We ran rev-vdW-DF2 on TaCp(CO)4 adsorbed on N-terminated ε-TaN(10-11) (remark: this method missed its lab check on binding energies) and found that its harmonic free energy of adsorption at 10 Pa (200 °C) is -2.26 eV, its harmonic free energy of adsorption at 10 Pa (300 °C) is -1.93 eV and its harmonic free energy of adsorption at 10 Pa (400 °C) is -1.60 eV.
When SiH3CH3 adsorbed on a silicon-terminated C54 TiSi2(111) surface already carrying 10.3 CH3 per square nanometer (slab cell with a surface area of 1.36 nm²) is calculated with optB88-vdW//rev-vdW-DF2 (remark: the same calculation in rev-vdW-DF2 missed its lab check on clean surfaces; the surface itself rearranges; the layer rearranges into a lower form than its reference; the layer has a lower arrangement that the search missed; may include a further rebuilding of the surface), the adsorption energy (negative if bound) is -0.35 eV.
When the band of the O-H stretch of weakly hydrogen-bonded OH bonded to Si (one mode per cell) at the reacting site before the step O-SiH2I* + H2O → O-SiH2(OH)* + HI (earlier: SiH2I2 binds at O-H and loses I as HI) on (101)-oriented alpha-cristobalite SiO2 with 4.9 Q3 Si-OH surface sites per nm² (1.6 nm² per periodic cell) is calculated with r2SCAN+rVV10, the mean length of the stretching bonds is 0.967 Å, the Cartesian force constant between the bond's two atoms (along the bond) is 46.8 eV/Å² and the hydrogen-bond length from H to I is 2.83 Å.
When the oxygen vacancy near the interface of a HfO2/SiO2 bilayer on (001)-oriented Si0.75Ge0.25 strained to the lattice parameter of Si (2.5 Å inside the amorphous SiO2 layer from interface 1, the top (001) Si0.75Ge0.25 face, 2 Si neighbours bonded) is calculated with HSE (remark: one site in one model), the net spin moment (charge state +2) is 0.00 μB and the shortest distance across the vacancy, Si-Si (charge state +2) is 4.85 Å.
We ran HSE06 ΔSCF on r2SCAN geometries on the Nb_Hf–Y_Hf center in monoclinic HfO2 (charge 0, atom: O with 1 Nb at 1.89 Å, 1 Hf at 2.17 Å and 1 Y at 2.24 Å, 1.9 Å from the defect) (remark: such values missed their lab check) and found that its core-level O 1s binding-energy shift (relative to the same site in the perfect crystal) is 0.19 eV and its core-level O 1s binding-energy shift (relative to the mean over O's sites in the perfect crystal) is -0.07 eV.
When CHCHCHC adsorbed on Al/Ru-terminated RuAl(110) is calculated with optB88-vdW//rev-vdW-DF2 (remark: the same calculation in rev-vdW-DF2 missed its lab check), the formation energy (against CH4(g) and H2(g)) is 4.04 eV.
When an O vacancy with added F near the interface of Hf0.5Zr0.5O2/SiO2 on Si(001) (0.1 Å on the Hf0.5Zr0.5O2 side of interface 2, the first interface of SiO2 with Hf0.5Zr0.5O2) is calculated with HSE (remark: one site in one model; shallow levels aren't counted), the stable charge across the gap of Si is 1 e.
We ran PBEsol on r2SCAN geometries on La_i in amorphous ZrSiO4 (midgap Fermi level) (remark: not checked against measurements; a learned potential made the glass) and found that its most stable charge state is 3 e.
When Al,Si-codoped polar orthorhombic (Pca2_1) ZrO2 with Al on 6.25% and Si on 3.12% of the cation sites and compensating vacancies on 1.56% of the O sites (zero stress, single Zr29Al2SiO63 SQS, homogeneous polarization switching via Pbcm, O ions crossing the cation planes) is calculated with GGA-PBEsol (remark: the same calculation in r2SCAN+rVV10 missed its lab check; the polar phase is strongly distorted; real films switch at far lower fields), the intrinsic coercive field from the path's steepest slope (forward) is 14.2 MV/cm and the intrinsic coercive field from the path's steepest slope (backward) is 29.2 MV/cm.
We ran TASK on an O vacancy near the interface of amorphous Al2O3 on monolayer WSe2 (distance to interface 2 = 2.5 Å, in a-Al2O3, Al coordination number 3) (remark: one site in one model; not converged with the cell's size; a lower structure may be missing; the same calculation in HSE06 missed its lab check) and found that its transition level above valence band of monolayer WSe2 (+2/0) is 0.40 eV.
When an O atom (neighbours Ga at 1.85 Å (which has 4 O), Ga at 1.85 Å (5 O), In at 2.12 Å (3 O); 4.66 Å from the defect) at an O vacancy holding one H (charge 0; as H on metal; the missing O was bonded to 1 In and 2 Ga; nearest metals Ga at 1.8 Å, Ga at 2.0 Å, In at 2.5 Å, In at 2.6 Å and Ga at 3.5 Å) in amorphous In-Ga-Zn-O (In:Ga:Zn = 2:3:1) is calculated with LAK on r2SCAN geometries (remark: a learned potential made the glass; it may ionize in a larger cell; this form is never the stable one in HSE06), the net s spin on the atom (in its PAW sphere) is 0.009 electrons and the net p spin on the atom (in its PAW sphere) is 0.042 electrons.
We ran ωB97M-V/SMD//B3LYP-D4 on HF2⁻-mediated Si–N bond scission in the SiCN model cluster SiF3-NHSi(CH3)3 in water (3 additional explicit water molecules, 1 M etchant, associative mechanism) (remark: this method missed its lab check) and found that its Gibbs energy of the fourth transition state relative to the separated reactants (Si-N breaks and H transfer, 25 °C) is -15.1 kJ/mol and its Gibbs energy of the product complex relative to the separated reactants (25 °C) is -86.1 kJ/mol.
We ran r2SCAN with HSE06 band edges on Se_O in ferroelectric LiTaO3 (optimal growth conditions for doping, Se at -0.09 eV and O at -3.31 eV on a chemical-potential scale where the pure elements are 0) (remark: not checked against measurements) and found that its formation energy with Fermi level at valence band top (charge +4) is -7.53 eV, its formation energy with Fermi level at valence band top (charge +3) is -4.72 eV, its formation energy with Fermi level at valence band top (charge +2) is -2.94 eV, its formation energy with Fermi level at valence band top (charge +1) is -0.01 eV, its formation energy with Fermi level at valence band top (charge 0) is 2.76 eV and its formation energy with Fermi level in mid gap is 2.50 eV.
We ran r²SCAN on H interstitial in amorphous Sn-Zn-O (Sn:Zn = 1:1) (mean of O bonded to 3 Sn and 1 Zn) (remark: a learned potential made the glass; not checked against measurements) and found that its energy relative to the average O site (charge +1) is 0.26 eV.
We ran r2SCAN+rVV10//rev-vdW-DF2 on the elementary step Ni(C2H4)Cl* + * → NiCl* + C2H4* on Al-terminated NiAl(100) (remark: this method puts whole depositions too far uphill) and found that its reaction energy (each species adsorbed separately) is -0.13 eV.
When an isolated Sn atom adsorbed at the B-type ledge of Ti(0001) (triangular microfacet geometry) is calculated with transition-state theory on RPBE with PBEsol's prefactor (remark: the same calculation in r2SCAN+rVV10 missed its lab check on barriers; the adatom is metastable, as it's lower once it enters or rearranges the surface; only a scale, as the barrier is under 3 kT), the rate per path of hopping along the step's foot (250 °C) is 1.5e+11 s⁻¹ and the rate per path of hopping along the step's foot (400 °C) is 2.6e+11 s⁻¹.